[r²SCAN+rVV10 on r²SCAN geometries] one-layer-thick 2D MoS₂, one impact of a neutral 50 eV Ar atom, incident along the normal, aimed at a point 0.1 Å from the highest atom, which is S, on a line that passes 0.10 Å from S at the top and 1.73 Å from Mo 1.6 Å below the top, slab at 0 K (remark: not checked against measurements; one trajectory, not a mean): net energy change of the relaxed slab plus any departed species at rest, relative to the pristine slab and the free projectile = 6.04 eV
[harmonic transition-state theory on r²SCAN+rVV10//rev-vdW-DF2] dissociation of adsorbed Al(CH₃)₂ClI into Al(CH₃)₂Cl* and I* on Al-terminated Al₃Ti(110) (remark: the same calculation in rev-vdW-DF2 missed its lab check on barriers): log10(k_1/s⁻¹), forward step, T = 200 °C = 7.3, log10(k_1/s⁻¹), forward step, T = 300 °C = 8.3, log10(k_1/s⁻¹), forward step, T = 400 °C = 9.0
[PBE0-D3(BJ)//ωB97X-D3(BJ)] gaseous RuH(PF3)2⁻, singlet, anion of: hydridobis(trifluorophosphine)ruthenium: electronic energy of the triplet state with respect to the singlet state = 0.42 eV
[optB86b-vdW on r²SCAN geometries] NbC (space group #225), Al diffusing by the vacancy mechanism, substitutional on the Nb site, paired with V_Nb (remark: not checked against measurements): binding energy of the solute–vacancy pair (positive values mean binding) = -0.06 eV
[LAK] O vacancy in a stack of monoclinic HfO₂(010) sandwiched between TiN(001) electrodes, site in the monoclinic-phase HfO₂ film with 3 Hf bonds, 4.2 Å from the electrode's outermost plane at interface 2, 9.4×10¹³ cm⁻² (remark: one site in one model; includes another atom's leaving its site; not checked against measurements): defect formation energy for electrons exchanged with the electrode Fermi level, with respect to O₂ molecules = 6.33 eV, energy change for transferring the O from this site into the electrode in place of an inner N, which shifts towards or into the interface (negative when favourable) = 6.59 eV, ΔE(O at this site + existing V_N in electrode → O on the N site), negative if downhill = 1.89 eV, ΔE(O: this site → nearer interface), negative if favorable = 0.81 eV
[rev-vdW-DF2//r²SCAN+rVV10] fluorinated (1̄11)-oriented slab of monoclinic HfO₂ with 18.3 × 10¹⁴ fluorine atoms per cm², reaction Hf* + 4 F* + 3 Hacac(g) → Hf vacancy + HfF(acac)3(g) + 3 HF(g) at a top Hf atom (originally bonded to already come out onto the surface, 6.3 Å from its site, and has 6 F), 1.31 nm² cell of a rebuilt version of the surface (remark: r2SCAN+rVV10 missed its lab check on which materials etch; the surface has many rebuilt forms, and lower ones may exist; the surface is metastable, as it has a lower form): energy of the overall reaction per atom removed = 2.26 eV
[PBEsol ΔSCF on r²SCAN+rVV10 geometries] hydroxylated monoclinic HfO2(-111), with 2.3 terminal OH and 2.3 bridging OH per nm², C atom (in C10H31N5Ta; bonded to 3 H and N; one of 10 alike) of reacted Ta(NMe2)5 (turned into C10H31N5Ta (with H from the slab, on Hf and O)), coverage 0.76 per nm² (remark: not checked against measurements; other products may be lower): core-level C 1s binding-energy shift (relative to C bonded to 3 H and N in gaseous Ta(NMe2)5) = -0.66 eV
[r²SCAN] amorphous In-Ga-Zn oxide (In:Ga:Zn = 4:2:3), O atom (bonded to 1 Ga and 2 Zn; 3.68 Å from the defect) at an O vacancy (charge +2; the missing O was bonded to 2 In, 1 Ga and 1 Zn; nearest metals Ga at 2.1 Å, In at 2.4 Å, In at 2.5 Å, Zn at 2.7 Å and In at 3.0 Å) (remark: such values missed their lab check; a learned potential made the glass): ¹⁷O quadrupolar coupling constant C_Q = 4.83 MHz, asymmetry parameter η of the electric field gradient tensor = 0.39
[r²SCAN] amorphous InGaZnO4 (cooled at 3 K/ps), O atom (bonded to 1 Ga and 2 Zn; 3.01 Å from the defect) at interstitial H (charge -1; as a hydroxyl; nearest metals Zn at 2.5 Å, Ga at 2.7 Å, Ga at 2.8 Å, Zn at 2.8 Å and In at 2.9 Å) (remark: such values missed their lab check; a learned potential made the glass; metals trap two of the electrons, and in HSE06 such forms are almost never as stable as charge +1): ¹⁷O quadrupolar coupling constant C_Q = 5.40 MHz, asymmetry parameter η of the electric field gradient tensor = 0.34
[RPBE ΔSCF on r²SCAN+rVV10 geometries] gaseous iodomethane (CH3I), I atom (bonded to C), one molecule in free space: vacuum-referenced I 3d5/2 core-level binding energy calibrated against one experimental peak = 626.71 eV, I 3d5/2 binding energy shift relative to I bonded to H in gas-phase HI = -0.85 eV
[LAK on r²SCAN geometries] Ga-Zn-O in the amorphous phase (Ga:Zn at. ratio 1:2), Zn atom (neighbours O at 1.93, 1.95, 2.00 and 2.09 Å; nearest metal Zn at 2.91 Å; 2.7 Å from the defect) at interstitial H (charge 0; as H on metal; nearest metals Zn at 1.6 Å, Zn at 1.7 Å, Ga at 2.6 Å, Zn at 2.7 Å and Zn at 2.9 Å) (remark: a learned potential made the glass; the structure isn't a minimum in HSE06; this form is never the stable one in HSE06): integrated s spin density within the atom's PAW sphere = -0.004 electrons, α minus β p-electron population in the atom's PAW sphere = -0.003 electrons, d-projected spin population within the atomic PAW sphere = 0.010 electrons
[ωB97M-V//ωB97X-D3(BJ)] gas-phase dissociation HfCpH2⁻ → HfCpH + H⁻ (remark: not checked against measurements; a ground state's spin is unsure; spin-contaminated; a structure keeps a stray imaginary mode): energy of dissociation at 0 K = 2.72 eV
[DD-PBE0 on HSE06 geometries] diamond cubic Si, substitutional Ni (Ni_Si), charge -1, spin 1/2, about Cs symmetry, nucleus: Ni with 4 Si at 2.23 to 2.27 Å, part of the defect and with the most spin (remark: transition-metal guests' couplings missed their lab check; not the lowest state that a search found; the ground state is unsure; the orbital term is left out, and may be large): axial nickel-61 hyperfine coupling constant b (convention A∥ = a + 2b) = 28.5 MHz
[optB88-vdW//rev-vdW-DF2] the reaction Ir(Me-amd)(CO)2(g) + 1/4 O2(g) → Ir(s) + CH3NC(CH3)NCH2(g) + 2 CO(g) + 1/2 H2O(g), Me-amd: N,N'-dimethylacetamidinate (remark: this method missed its lab check, putting depositions too far uphill): reaction energy (electronic) = 1.36 eV, free energy of reaction, ΔG_r, at 200 °C and a partial pressure of 1 bar for each gas = -0.34 eV, free energy of reaction, ΔG_r, at 300 °C and a partial pressure of 1 bar for each gas = -0.66 eV, free energy of reaction, ΔG_r, at 400 °C and a partial pressure of 1 bar for each gas = -0.97 eV
[HSE06 ΔSCF on r²SCAN geometries] amorphous In-Ga-Zn-O (In:Ga:Zn = 1:3:2), O atom (neighbours Ga at 1.84 Å (which has 4 O), Zn at 1.88 Å (4 O), Ga at 1.91 Å (5 O); 3.22 Å from the defect) at interstitial H (charge -1; as H on metal; nearest metals Zn at 1.9 Å, In at 1.9 Å, Ga at 2.6 Å, In at 2.8 Å and Zn at 2.8 Å) (remark: not checked against measurements; a learned potential made the glass; usually not the lowest form at this charge; includes a lasting rearrangement of the glass; without the cell's charged background, about 0.2 eV higher per unit of positive charge): ΔE_B(O 1s) with respect to the pristine-film O average = 0.25 eV
[B3LYP-D4/C-PCM] aqueous Si-H at a corner of a ten-atom cage cut from silicon and capped with H, as on a (111) face, reactant, before attack at the bond written as a dash: internuclear distance of the scissile Si–H bond to the leaving group = 1.492 Å
[LAK on r²SCAN geometries] SnO₂ (P42/mnm) with a substitutional niobium concentration of 1.1×10²¹ cm⁻³ (4.17% of the tin positions), without spin-orbit coupling, periodic arrangement of neutral dopant atoms, undoped bulk r2SCAN cell dimensions (remark: not checked against measurements; dopant states pin the Fermi level, so the carrier count is an estimate): mean energy of the second-lowest majority-spin Nb d level in the conduction band (above the valence band edge) = 4.29 eV, bottom of the second-lowest majority-spin Nb d level in the conduction band (above the valence band edge) = 4.06 eV, top of the second-lowest majority-spin Nb d level in the conduction band (above the valence band edge) = 4.43 eV, filling of the second-lowest majority-spin Nb d level in the conduction band = 0.0 %, share on Nb of the second-lowest majority-spin Nb d level in the conduction band = 72 %
[rev-vdW-DF2] atomic Al adsorbed on Al/Sc-terminated Al3Sc(111) precovered with 13.8 Al per nm², 1.16 nm² surface supercell (remark: this method missed its lab check on clean surfaces): formation energy with solid elemental Al as reference = 0.31 eV, change in adsorption energy relative to the clean surface (positive = weaker binding) = 0.26 eV
[DD-r²SCAN] cubic Sc2O3 (space group Ia-3), Zr on Sc's site, in its lowest form at each charge (remark: not checked against measurements): P_min (q = +1, E_F at VBM), lowest principal value of the elastic dipole tensor P_ij (P > 0 for expansion) = 1.8 eV, second-largest principal value of the elastic dipole tensor P_ij at q = +1 with the Fermi level at the valence band edge (positive sign for expansion) = 2.2 eV, highest elastic dipole principal value for the defect with charge +1, Fermi level at the top of the valence band (expansion positive) = 2.4 eV
[r²SCAN+rVV10] Ru(0001) with 4.0 F per nm² on its terrace, etch step *RuO2F + *F → RuO2F2(g) (the Ru is an adatom, and takes F from the terrace), 1.01 nm² cell (remark: not checked against measurements; the path was followed in a higher electronic state): ΔE_rxn (to adsorbed products) = 0.47 eV, desorption energy of the gaseous reaction product = 5.06 eV
[RPBE on r²SCAN+rVV10 geometries] Sc single atom on pristine 1H-phase WS₂ monolayer, free-standing (remark: the same calculation in r2SCAN+rVV10 missed its lab check): E_ads at the most favorable site, referenced to the isolated atom, positive for binding = 1.18 eV, transition-state energy for penetration relative to the free atom = 3.17 eV
[PBEsol ΔSCF on r²SCAN+rVV10 geometries] bare, unpassivated (101̄0) AlN, C atom (bonded to 3 H and In) of intact adsorbed InMe3, adsorption density 1.08 nm⁻² (remark: not checked against measurements; partly dissociated, with a bond stretched by over 18%; at best metastable, as a reacted form is lower): shift in carbon 1s binding energy from that of carbon bonded to 3 H and In in trimethylindium vapour = -0.22 eV
[PBEsol] wurtzite GaN with 16.7% Mg and 16.7% Hf on the cation sublattice, (0001) film, +2% epitaxial strain, one Ga₃₂Mg₈Hf₈N₄₈ SQS supercell, single-domain state (remark: not checked against measurements): elastic stiffness C11 = 251 GPa, elastic stiffness C12 = 108 GPa, elastic stiffness C13 = 101 GPa, elastic stiffness C33 = 193 GPa, elastic stiffness C44 = 81 GPa
[rev-vdW-DF2//r²SCAN+rVV10] Si₀.₅Ge₀.₅(100)-(2×1):H (1 H per dimer atom), reaction Ge-H* + SiHCl3 → Ge-SiHCl2* + HCl, 1.22 nm² surface unit cell (remark: not checked against measurements; one random arrangement of the alloy; other bonds change too): energy of the adsorbed products relative to the separated reactants = 0.23 eV, reaction energy to the fully separated products, referenced to the separated reactants = 0.37 eV, reaction energy for desorption of the gaseous product = 0.13 eV